According to SevenNet-0 (machine-learned potential), YSc2Sb3 in I4/mmm has an elastic constant C44 of 7.97 GPa, a Poisson's ratio (Hill average) of 0.362, a longitudinal speed of sound in a polycrystal of 3.798 km/s, a transverse speed of sound in a polycrystal of 1.765 km/s and an elastic Debye temperature of 196.1 K.
At the SevenNet-0 (machine-learned potential) level, rhombohedral LaNi2In in R-3m, rhombohedral shows an elastic constant C44 of 20.81 GPa, a Poisson's ratio (Hill average) of 0.342, a longitudinal speed of sound in a polycrystal of 3.653 km/s, a transverse speed of sound in a polycrystal of 1.790 km/s and an elastic Debye temperature of 219.6 K.
At the SevenNet-l3i5 (machine-learned potential) level, tetragonal CrCuAl in P4/nmm, tetragonal shows an elastic constant C44 of 57.63 GPa, a Poisson's ratio (Hill average) of 0.394, a longitudinal speed of sound in a polycrystal of 5.648 km/s, a transverse speed of sound in a polycrystal of 2.360 km/s and an elastic Debye temperature of 339.2 K.
According to SevenNet-l3i5+D3(BJ) (machine-learned potential), tetragonal Rb2NaZrOF5 in I4mm, tetragonal has an elastic constant C44 of 21.51 GPa, a Poisson's ratio (Hill average) of 0.265, a longitudinal speed of sound in a polycrystal of 4.197 km/s, a transverse speed of sound in a polycrystal of 2.372 km/s and an elastic Debye temperature of 305.5 K.
According to DFT (LDA), tetragonal Ag2TlAlS4 in I-4, tetragonal has an elastic constant C44 of 21.90 GPa, a Poisson's ratio (Hill average) of 0.390, a longitudinal speed of sound in a polycrystal of 4.148 km/s, a transverse speed of sound in a polycrystal of 1.760 km/s and an elastic Debye temperature of 210.1 K.
According to PET-OMAD-S (machine-learned potential), trigonal Pt3GeBi5 in P31m, trigonal has an elastic constant C44 of 13.56 GPa, a Poisson's ratio (Hill average) of 0.350, a longitudinal speed of sound in a polycrystal of 2.670 km/s, a transverse speed of sound in a polycrystal of 1.284 km/s and an elastic Debye temperature of 148.2 K.
According to SevenNet-l3i5 (machine-learned potential), rhombohedral AgTlO2 in R-3m, rhombohedral has an elastic constant C44 of 8.32 GPa and a Poisson's ratio (Hill average) of 0.403.
At the DFT-PBEsol level, cubic Mn4GeS8 in F-43m, cubic shows an elastic constant C44 of 54.25 GPa, a largest spin moment on one atom of 0.969 μB, a Poisson's ratio (Hill average) of 0.269, a longitudinal speed of sound in a polycrystal of 5.783 km/s, a transverse speed of sound in a polycrystal of 3.249 km/s and an elastic Debye temperature of 432.2 K.
According to PET-OMAD-S (machine-learned potential), hexagonal Nb3CN2 in P-62m, hexagonal has an elastic constant C44 of 159.7 GPa, a Poisson's ratio (Hill average) of 0.247, a longitudinal speed of sound in a polycrystal of 8.012 km/s, a transverse speed of sound in a polycrystal of 4.645 km/s and an elastic Debye temperature of 693.2 K.
At the PET-MAD-S 1.6 (machine-learned potential) level, LiCuGa2Se4 in I-42m shows an elastic constant C44 of 30.81 GPa and a Poisson's ratio (Hill average) of 0.296.
According to MACE-MPA-0 (machine-learned potential), tetragonal Nb2WSi2 in P4/mbm, tetragonal has an elastic constant C44 of 151.4 GPa, a Poisson's ratio (Hill average) of 0.294, a longitudinal speed of sound in a polycrystal of 6.500 km/s, a transverse speed of sound in a polycrystal of 3.512 km/s and an elastic Debye temperature of 471.5 K.
At the PET-OMat-S (machine-learned potential) level, IrRh2Pt12 in I4/m shows an elastic constant C44 of 80.47 GPa, a highest zone-centre vibration of the computed cell of 181.9 cm⁻¹, an energy of mixing from RhPt4 and IrPt4 in the I4/m structure of -1.173 meV/atom, a Poisson's ratio (Hill average) of 0.381, a longitudinal speed of sound in a polycrystal of 4.036 km/s and a transverse speed of sound in a polycrystal of 1.771 km/s.
According to MACE-MPA-0 (machine-learned potential), Sc3MnNi2 in P4/mmm has an elastic constant C44 of 40.24 GPa, a Poisson's ratio (Hill average) of 0.270, a longitudinal speed of sound in a polycrystal of 4.750 km/s, a transverse speed of sound in a polycrystal of 2.668 km/s and an elastic Debye temperature of 348.1 K.
At the SevenNet-0 (machine-learned potential) level, rhombohedral CaHfN2 in R-3m, rhombohedral shows an elastic constant C44 of 81.44 GPa, a Poisson's ratio (Hill average) of 0.222, a longitudinal speed of sound in a polycrystal of 5.798 km/s, a transverse speed of sound in a polycrystal of 3.467 km/s and an elastic Debye temperature of 483.6 K.
According to DFT-PBEsol, tetragonal KTlSe2 in I4/mcm, tetragonal has an elastic constant C44 of 7.84 GPa, a Poisson's ratio (Hill average) of 0.269, a longitudinal speed of sound in a polycrystal of 2.520 km/s, a transverse speed of sound in a polycrystal of 1.416 km/s and an elastic Debye temperature of 153.7 K.
At the vdW-DF2 level, tetragonal KLiSe in P4/nmm, tetragonal shows an elastic constant C44 of 13.24 GPa, a Poisson's ratio (Hill average) of 0.246, a longitudinal speed of sound in a polycrystal of 4.071 km/s, a transverse speed of sound in a polycrystal of 2.364 km/s and an elastic Debye temperature of 264.7 K.